First-principles data

Within ωB97M(2)//PBE0-D3(BJ), the gas-phase reaction Nb(NEtMe)5 + NH3 → Nb(NH2)(NEtMe)4 + HNEtMe (remark: not checked against measurements) is found to have a reaction enthalpy at 298 K of 4.2 kJ/mol.

the gas-phase reaction MoO2Cl2 + C6H5OH → MoO2(OC6H5)Cl + HCl (second reactant: a molecular model of a phenolic hydroxyl; surface modeled: an oxidised carbon mask, or a resist) was studied in r²SCAN-D4//ωB97X-D3(BJ) (remark: not checked against measurements), where its reaction enthalpy at 298 K equals 11.4 kJ/mol.

Within PBE0-D3(BJ), the gas-phase reaction Ti(OiPr)4 + H2 → TiH(OiPr)3 + iPrOH (remark: not checked against measurements) is found to have a reaction enthalpy at 298 K of 138.9 kJ/mol and a reaction entropy at 298 K and 1 bar of 82 J/(mol K).

the gas-phase ligand exchange Nb((CH3)3CN)(N(CH3)2)3 + AlH3 → NbH((CH3)3CN)(N(CH3)2)2 + AlH2(N(CH3)2) was studied in ωB97M-V//ωB97X-D3(BJ) (remark: not checked against measurements), where its reaction enthalpy at 298 K equals -14.3 kJ/mol, its Gibbs energy of reaction at 100 °C and 1 bar equals -29.5 kJ/mol, its Gibbs energy of reaction at 200 °C and 1 bar equals -34.1 kJ/mol, its Gibbs energy of reaction at 300 °C and 1 bar equals -38.9 kJ/mol and its Gibbs energy of reaction at 400 °C and 1 bar equals -43.8 kJ/mol.

the gas-phase abstraction Al(CH3CH(CH3)O)(CH3)2 + OH → Al(CH3C(CH3)O)(CH3)2 + H2O was studied in PW6B95-D3(BJ)//ωB97X-D3(BJ), where its reaction enthalpy at 298 K equals -110.6 kJ/mol.

Within r²SCAN-D4//PBE0-D3(BJ), the gas-phase reaction SeHCl → Se + HCl (remark: not checked against measurements) is found to have a reaction enthalpy at 298 K of 140.1 kJ/mol.

vapor-phase CH3OH addition to WOCl4 producing W(CH3O)(OH)Cl4 was studied in ωB97M-V//ωB97X-D3(BJ) (remark: not checked against measurements), where its reaction enthalpy at 298 K equals -30.1 kJ/mol, its Gibbs energy of reaction at 100 °C and 1 bar equals 26.0 kJ/mol, its Gibbs energy of reaction at 200 °C and 1 bar equals 41.3 kJ/mol, its Gibbs energy of reaction at 300 °C and 1 bar equals 56.4 kJ/mol and its Gibbs energy of reaction at 400 °C and 1 bar equals 71.2 kJ/mol.

the gas-phase reaction Ti(NMe2)4 + H2S → Ti(NMe2)3(SH) + HNMe2 was studied in ωB97M(2)//PBE0-D3(BJ) (remark: not checked against measurements), where its reaction enthalpy at 298 K equals -40.0 kJ/mol.

the gas-phase reaction ZnCl(NHMe) → ZnHCl + HN=CH2 was studied in ωB97M(2)//PBE0-D3(BJ) (remark: not checked against measurements), where its reaction enthalpy at 298 K equals 106.0 kJ/mol.

the gas-phase ligand exchange Al(C2H5)3 + AlH3 → AlH(C2H5)2 + AlH2(C2H5) was studied in PW6B95-D3(BJ)//ωB97X-D3(BJ) (remark: not checked against measurements), where its reaction enthalpy at 298 K equals -0.6 kJ/mol.

the gas-phase reaction Zn(C2H5)(dmap) → Zn(C2H5) + dmap (dmap: 1-dimethylamino-2-propoxide) was studied in RPBE//PBE0-D3(BJ) (remark: not checked against measurements), where its reaction enthalpy at 298 K equals 292.7 kJ/mol.

the gas-phase reaction CH3CH(CH3)CH(CH3)CH3 → 2 CH3CHCH3 was studied in r²SCAN+rVV10//PBE0-D3(BJ) (remark: not checked against measurements), where its reaction enthalpy at 298 K equals 303.7 kJ/mol.

the gas-phase reaction GeH3(NHtBu) → GeH2 + tBuNH2 was studied in r²SCAN-D4//PBE0-D3(BJ) (remark: not checked against measurements), where its reaction enthalpy at 298 K equals 158.7 kJ/mol.

the gas-phase silylation TiCpCl3 + SiH4 → Ti(SiH3)CpCl2 + HCl was studied in PBE0-D3(BJ)//ωB97X-D3(BJ) (remark: not checked against measurements), where its reaction enthalpy at 298 K equals 128.8 kJ/mol.

Within ωB97M-V//PBE0-D3(BJ), the gas-phase reaction TaH5 + H2O → TaH4(OH) + H2 (remark: not checked against measurements) is found to have a reaction enthalpy at 298 K of -193.1 kJ/mol, a Gibbs energy of reaction at 298 K and 1 bar of -185 kJ/mol, a Gibbs energy of reaction at 500 K and 1 bar of -181 kJ/mol and a Gibbs energy of reaction at 700 K and 1 bar of -177 kJ/mol.

Within ωB97M-V//PBE0-D3(BJ), the gas-phase reaction NbF5 + NH3 → NbF4(NH2) + HF (remark: not checked against measurements) is found to have a reaction enthalpy at 298 K of 55.0 kJ/mol, a Gibbs energy of reaction at 298 K and 1 bar of 55 kJ/mol, a Gibbs energy of reaction at 500 K and 1 bar of 54 kJ/mol and a Gibbs energy of reaction at 700 K and 1 bar of 52 kJ/mol.

Within r²SCAN+rVV10//PBE0-D3(BJ), the gas-phase reaction AlH(CH3)F → AlF + CH4 (remark: not checked against measurements) is found to have a reaction enthalpy at 298 K of 68.8 kJ/mol.

the gas-phase reaction Sc(acac)3 → Sc(acac)2(CH3) + CH3C(O)CHCO (acac: acetylacetonate) was studied in RPBE//PBE0-D3(BJ) (remark: not checked against measurements), where its reaction enthalpy at 298 K equals 270.8 kJ/mol.

the gas-phase reaction Ru(C2H5)Cp(CO)2 + Si(OH)(OSiH3)3 → RuCp(OH)(CO)2 + Si(OSiH3)3(CH2CH3) (second reactant: a molecular model of a lone silanol; surface modeled: silica) was studied in PW6B95-D3(BJ)//ωB97X-D3(BJ) (remark: not checked against measurements), where its reaction enthalpy at 298 K equals 127.8 kJ/mol.

the gas-phase reaction SnH3(OiPr) → SnH3(OH) + propene was studied in CCSD(T)//PBE0-D3(BJ) (remark: not checked against measurements), where its reaction enthalpy at 298 K equals 57.5 kJ/mol.

Within PBE0-D3(BJ), the gas-phase reaction Ca(Me-amd)2 + H2O → Ca(OH)(Me-amd) + HMe-amd (Me-amd: N,N'-dimethylacetamidinato) (remark: not checked against measurements) is found to have a reaction enthalpy at 298 K of 38.5 kJ/mol and a reaction entropy at 298 K and 1 bar of 41 J/(mol K).

Within PBE0-D3(BJ)//ωB97X-D3(BJ), the gas-phase reaction RhH(CO)4 + HCOOH → Rh(HCOO)(CO)4 + H2 (remark: the same calculation in ωB97M-V missed its lab check on transition metals' reaction enthalpies) is found to have a reaction enthalpy at 298 K of 61.6 kJ/mol.

Within ωB97M(2)//PBE0-D3(BJ), the gas-phase reaction TiI4 + SiH4 → TiHI3 + SiH3I (remark: not checked against measurements) is found to have a reaction enthalpy at 298 K of 123.3 kJ/mol.

Within CCSD(T)//PBE0-D3(BJ), the gas-phase reaction CH3C(CH3)O → CH3CO + CH3 is found to have a reaction enthalpy at 298 K of 348.7 kJ/mol.